Calculated properties

[SevenNet-0 (machine-learned potential)] Ni9Ag2AuC3 (P-3m1, no. 164): volume = 11 Å³/atom
[HSE12s] Ba2HgAsSb(010) slab (P21/m, no. 11), 14.1 Å thick film: ionization potential = 4.0 eV
[r2SCAN+D3(BJ)] HfZrPtS6 (P3m1, no. 156), As substituting for S (site 5 of 6), sublattice concentration 1/24: net spin moment of the cell = 1 μB, largest spin moment on one atom = 0.213 μB
[r2SCAN+D4] Bi4Si3O12 (I-43d), H substituting for O, 1 in 24: net spin moment of the cell = 1 μB, largest spin moment on one atom = 0.185 μB
[DFT-r2SCAN] LuGe (P21/m, no. 11): elastic Debye temperature = 296.9 K
[DFT-HSE06] PdCu (R-3m), neutral Cu vacancy, 32-atom cell, Pd-rich (remark: doubtful: it includes the strain energy of another functional's geometry): formation energy = 0.9 eV
[DFT-PBEsol] V4MoPt5(110) slab (P4/mmm, no. 123), 7.6 Å thick film: surface energy = 3.0 J/m2
[DD-r2SCANH] ZrRuI6 (P31m, no. 157), Y substituting for Zr, sublattice concentration 1/6: calculated gap between filled and empty levels = 1.345 eV, net spin moment of the cell = 1 μB, largest spin moment on one atom = 0.934 μB
[DFT-r2SCAN] HfNb2Cr2N5 (R3m, no. 160), Co substituting for Cr (site 1 of 2), sublattice concentration 1/8: largest spin moment on one atom = 2.526 μB
[PBEsol+DMFT] CuAl2O4 (I41/amd, no. 141), Zn substituting for Cu, sublattice concentration 1/4: largest lasting moment of a d shell in the paramagnet = 0.947 μB, largest instantaneous moment of a d shell = 0.975 μB
[vdW-DF2] PtB, slab model of the (11-20) surface, approx. thickness 9 Å, Ni instead of the outermost Pt: density of states within about 0.2 eV of the Fermi level = 0.232 states/eV per atom
[r2SCAN+D3(BJ)] Zr4GaSi (I422, no. 97), neutral interstitial Zr, periodic cell with 24 atoms: density of states within about 0.4 eV of the Fermi level = 0.625 states/eV per atom
[SCAN] Hf3TaAl2C2 (P3m1, no. 156), neutral interstitial C, periodic cell with 32 atoms: density of states within about 0.4 eV of the Fermi level = 0.318 states/eV per atom
[HSE03] FeGe2 (I4/mcm), Cr substituting for Fe, 1 in 8: density of states within about 0.4 eV of the Fermi level = 0.318 states/eV per atom, spin polarisation near the Fermi level = 5.87 %, largest spin moment on one atom = 3.191 μB
[DFT-HSE06] fluorite-type PtAl2 (Fm-3m, no. 225), Ge substituting for Pt, sublattice concentration 1/16: density of states within about 0.4 eV of the Fermi level = 0.312 states/eV per atom
[DFT-r2SCAN] FePt4(10-11) slab (R-3m, no. 166), 4.7 Å thick film: mean distance to the nearest neighbour = 2.530 Å, distance between the film's outermost nuclei = 3.288 Å, shortest distance between two atoms = 2.482 Å